Calculated properties

RPBE//rev-vdW-DF2 gives the reaction SiH3OC(CF3)(CHC(CF3)(O))* → SiH2OC(CF3)(CHC(CF3)(O))* + H* on Rh(100) (remark: it probably has a faster way to split; the saddle is mainly another motion than the bond's breaking) an ETS − EIS, with the adsorbed reactant as initial state of 0.17 eV and an Ea,app (from the gas-phase reactant) of -0.23 eV.

r2SCAN+rVV10//rev-vdW-DF2 gives the reaction Ir(EtCp)(chd)* → Ir(EtCp)* + chd* on Ir(211) precovered with 7.7 CO per nm² (1.82 nm² cell, chd: 1,3-cyclohexadiene) (remark: the same calculation in rev-vdW-DF2 missed its lab check on clean surfaces' barriers; an adsorbate's ring lies on the surface, and has nearly left its metal; the barrier may be far too high, as the path may not begin at the reactant's lowest pose; the saddle has no imaginary mode on a rigid slab) an ETS − EIS, with the adsorbed reactant as initial state of 1.71 eV.

rev-vdW-DF2 gives the reaction Ru(acac)2(CO)2* → Ru(acac)(CO)2* + acac* on Ru(0001) precovered with 13.2 Al per nm² (1.59 nm² cell, acac: acetylacetonate) (remark: this method missed its lab check on clean surfaces' barriers; the surface itself rearranges; the search may have missed a lower arrangement of the layer) an ETS − EIS, with the adsorbed reactant as initial state of 0.92 eV and an Ea,app (from the gas-phase reactant) of -2.52 eV.

RPBE//rev-vdW-DF2 predicts that CH3CH2I* → CH3CHI* + H* on Mo(110) precovered with 1.8 CH2CHCHCH2/nm² (supercell area of 1.12 nm²) (remark: the layer has a lower arrangement that the search missed; only an estimate, as no saddle converged; a reactant or product has no intact minimum; further bonds break past the saddle) has an ETS − EIS, with the adsorbed reactant as initial state of 0.55 eV.